DFT results

Q: What does r2SCAN give for TiWSi2O8 in No. 44 (1 + 1 superlattice)?
A: The mean bond length at the Ti site for 6-fold coordination is 1.994 angstrom.